DFT results

cyclo[C(CH2CH3)(SiI3)CHCHCHCH] adsorbed on Si-terminated NiSi2(111) by RPBE//rev-vdW-DF2 (remark: the same calculation in rev-vdW-DF2 missed its lab check) => E_ads (negative if bound) 0.49 eV, formation energy w.r.t. CH4(g) + SiH4(g) + HI(g) + H2(g) 7.06 eV
Ti3AlN in Pm-3m, r2SCAN structure by LAK + Boltzmann transport with a constant mean free path (remark: the same calculation in r2SCAN missed its lab check; the lattice has imaginary phonons at 295 K in one or more functionals) => apparent carrier density 1/(e·abs(⟨RH⟩)) at 295 K 2.17 ×10²² cm⁻³, Hall mobility at 295 K normalized to a 1 nm mean free path 1.44 cm² V⁻¹ s⁻¹
aqueous [MnCl(OH)(H2O)4]⁺, octahedral, quintet by B3LYP-D4/C-PCM with no outer waters => bond distance between Mn and Cl 2.278 Å, d(Mn–OH) 1.815 Å, d_min(Mn–OH2) 2.142 Å, longest Mn–O(aqua) distance 2.149 Å
Si(100)-(2×1):H,OH with one of each on every dimer and all OH along the same edge of the row, surface O atom (bonded to 2 Si; accepting an H bond from O; 0.9 Å below the adsorbate-free surface's top heavy atom) beside reacted XeF2 (split into Xe (with no bond to the surface) and 2 × F (on Si)), coverage 0.85 per nm² by r2SCAN ΔSCF on r2SCAN+rVV10 geometries (remark: its lab check passed, but had no case like this; other products may be lower) => O 1s binding energy (referenced to the vacuum level of the adsorbate-free surface, calibrated to one measured line) 535.95 eV
anatase TiO2 supercell of 8 formula units with 1 B and 1 Ta substituting for Ti, lowest arrangement found, stress-free, space group P1, the ideal anatase cell's axes a ≤ b by DFT (PBEsol) (remark: not checked against measurements) => cell length a 3.790 Å, b lattice parameter 3.797 Å, unit-cell edge length c 9.535 Å, volume per formula unit 34.29 Å³, maximum deviation of the cell angles from 90° 1.7 degrees
CoAl in Pm-3m by DFT (PBEsol) (remark: not checked against measurements) => bulk ballistic G/A along [1-21] (T = 300 K) 0.447 ×10¹⁵ S/m²
the aqueous cleavage of the Si-H bond of SiH3-H by OH⁻, 3 further explicit waters, etchant at 1 mol/L, associative path by PBE0-D3(BJ)/SMD//B3LYP-D4 (remark: this method missed its lab check) => activation free energy at 25 °C (largest rise from the reactants or any earlier minimum) 63.9 kJ mol⁻¹, log10 of the Eyring rate constant per bond (s⁻¹) at 25 °C and 1 M etchant 1.6
gaseous TiCl4(OMe2)⁺, doublet, cation of: tetrachloro(dimethyl ether)titanium by ωB97X-D3(BJ) => maximum Cl-Ti-O angle 151 degrees
monoclinic HfO2 in P21/c, interstitial Co (Co_i), charge +3, spin 1, about Ci symmetry, nucleus: O with 4 Hf at 2.15 to 2.27 Å, 2.58 Å from the atom with the most spin, mean of 2 alike by r2SCAN on HSE06 geometries (remark: the sign means little, as η is near 1) => ¹⁷O quadrupolar coupling constant CQ 1.50 MHz
gas-phase reaction BH2(NHMe) → BH3 + HN=CH2 by transition-state theory on ωB97M-V//PBE0-D3(BJ) (remark: not checked against measurements; the saddle lies below the separated products) => log10 of the high-pressure-limit rate constant in s⁻¹ at 200 °C -13.1, log10 of the high-pressure-limit rate constant in s⁻¹ at 300 °C -8.5, log10 of the high-pressure-limit rate constant in s⁻¹ at 400 °C -5.2
gas-phase ion-pair formation e⁻ + PHEt → PH⁻ + C2H5⁺ + e⁻ by r2SCAN-D4//ωB97X-D3(BJ) (remark: not checked against measurements) => thermochemical threshold at 0 K 9.89 eV
Y,Ti-codoped m-Hf0.5Zr0.5O2 (P21/c), 12.5% Y and 6.25% Ti per cation site, compensating V_O on 3.12% of O sites, stress-free, one quasi-random Hf13Zr13Y4Ti2O62 cell by DFT (r2SCAN) (remark: not checked against measurements) => average ion-clamped dielectric constant ε∞ 4.62